Computed values

compound  system  method  remark  result
OH-terminated α-cristobalite SiO2(101), 4.9 single SiOH/nm²  reaction Hf-O-H* + TiCl4 → Hf-O-TiCl3* + HCl (next cycle's ligand exchange; following O-H* + HfCl4 → O-HfCl3* + HCl and then O-HfCl3* + H2O → O-HfCl2(OH)* + HCl and then O-HfCl2(OH)* + H2O → O-HfCl(OH)2* + HCl and then O-HfCl(OH)2* + H2O → O-Hf(OH)3* + HCl; the grafted Hf is bonded to one O and one OH of the surface), slab model with a 1.63 nm² lateral cell  HSE06-D3(BJ)//r2SCAN+rVV10  not checked against measurements; other bonds change too  reaction energy ΔE, separated reactants → separated products -0.27 eV; reaction energy excluding product desorption (separated reactants to adsorbed products) -0.53 eV; product desorption energy 0.26 eV
low-density amorphous InGaZnO4 (5.24 g/cm³)  O atom (neighbours Ga at 1.82 Å (which has 4 O), In at 2.10 Å (4 O), In at 2.12 Å (5 O); 3.36 Å from the defect) at an O vacancy holding one H (charge 0; as H on metal; the missing O was bonded to 1 In and 2 Zn; nearest metals Zn at 1.8 Å, In at 1.9 Å, Zn at 2.1 Å, Zn at 2.5 Å and Zn at 3.2 Å)  HSE06 on r2SCAN geometries  not checked against measurements; a learned potential made the glass; this form is never the stable one in HSE06  isotropic hyperfine interaction constant of the ¹⁷O nucleus -58.7 MHz; ¹⁷O hyperfine tensor eigenvalue closest to zero -47.4 MHz; ¹⁷O hyperfine tensor eigenvalue of second-largest magnitude -47.5 MHz; ¹⁷O hyperfine tensor eigenvalue of greatest magnitude -81.1 MHz